two-atom system of uncharged Li and As in free space, lowest-energy state found, with respect to the isolated atoms; scalar-relativistic MP2 (remark: not checked against measurements); pair potential V(r) at r = 0.1 Å: 6987.7 eV; pair potential V(r) at r = 0.125 Å: 4861.8 eV; pair potential V(r) at r = 0.15 Å: 3528.5 eV; pair potential V(r) at r = 0.2 Å: 2008.8 eV; pair potential V(r) at r = 0.25 Å: 1239.1 eV; pair potential V(r) at r = 0.3 Å: 819.0 eV
Cu2O(100) with 5.6 bridging OH per nm² (a model of copper's native oxide), reaction HfCp(NMe2)3 → Hf(C5H5)(NMe2)2* + NMe2* (with further changes of bonds; HfCp(NMe2)3 = (cyclopentadienyl)tris(dimethylamido)hafnium), 1.43 nm² cell, gas at 10 Pa; transition-state theory on optB88-vdW//r²SCAN+rVV10 (remark: r2SCAN+rVV10 missed its lab check on sticking probabilities; a lower path may exist; with estimated vibrations); log10 of the rate constant from the adsorbed state in s⁻¹ at 250 °C: 4.7
zincblende SiC, zinc replacing carbon, q = +1, S = 3/2, without phonon–carrier scattering, n_def = 1×10²⁰ cm⁻³; PBEsol (partly with r²SCAN force constants) + T-matrix and Boltzmann transport (remark: the same calculation in r2SCAN missed its lab check on dopants that give free carriers; the defect's scattering is probably a little low; leaves out scattering by the defect's spin or reorientation; may not be converged in the phonon mesh; from a small supercell, whose images affect the defect strongly); phonon thermal conductivity degradation (T = 300 K): 60 %; additional thermal resistivity at 300 K: 3.2 m K/kW
conversion of adsorbed CHCHCO and adsorbed oxygen into adsorbed CCHCO and adsorbed OH on Co(0001); rev-vdW-DF2; C-H bond length in the transition state (breaking bond): 1.46 Å; TS H···O distance (bond formation): 1.25 Å; abs(ν_imag) at the TS, rigid slab: 1591 cm-1; net charge on the adsorbate at the saddle point (Bader partitioning): -1.74 e; zero-point energy contribution to the forward activation barrier: -0.13 eV
amorphous indium gallium zinc oxide with an atomic ratio of In:Ga:Zn = 1:3:2, O atom (neighbours Ga at 1.83 Å (which has 3 O), Ga at 1.86 Å (4 O), Zn at 1.94 Å (4 O); 3.04 Å from the defect) at an O vacancy (charge +1; the missing O was bonded to 3 Ga; nearest metals Ga at 1.9 Å, Ga at 1.9 Å, Ga at 2.1 Å, Ga at 3.5 Å and Ga at 3.6 Å); r²SCAN (remark: a learned potential made the glass; this form is never the stable one in HSE06); atomic s spin population ρs in the PAW sphere: 0.006 electrons; p component of the local spin magnetization in the PAW sphere: 0.049 electrons
amorphous Al2O3 film surface with an areal OH density of 7.2/nm², H2O adsorbed on a full inhibitor layer of (dimethylamino)trimethylsilane (bound by SiMe3(NMe2) + H* → SiC3H9* + C2H7N; 2.7 per nm²), in-plane cell area 1.11 nm²; ωB97M-V//r²SCAN+rVV10 (remark: r2SCAN+rVV10 missed its lab check on layers' densities and losses; one patch of a glass that a learned potential made; the slab has a lower form); ΔE_ads for the molecularly adsorbed state (negative = stable): -0.89 eV
(Ca, Zr)-codoped w-AlN with Ca on 8.33% and Zr on 8.33% of cation sites, (0001) film, 0% biaxial strain, one Al40Ca4Zr4N48 SQS; GGA-PBEsol (remark: the same calculation in r2SCAN+rVV10 missed its lab check); in-plane optical dielectric constant (perpendicular to c): 5.11; extraordinary component of the high-frequency dielectric tensor, E ∥ c: 5.38
clean GaN(10-10) with one In atom substituted at the nearest same-type surface site not bonded to the reaction site, reaction NH3(g) → NH2* + H* (dissociative adsorption; NH2 goes to the Ga atom and H to the N atom) at two bonded surface atoms (bare Ga and bare N), in-plane supercell area 1.32 nm²; transition-state theory on RPBE//r²SCAN+rVV10 (remark: r2SCAN+rVV10 missed its lab check on barriers; the adsorbed state is at another site); log10 k (s⁻¹) for barrier crossing from the adsorbed state, 700 °C: 9.3; log10 k (s⁻¹) for barrier crossing from the adsorbed state, 900 °C: 10.0; log10 k (s⁻¹) for barrier crossing from the adsorbed state, 1100 °C: 10.5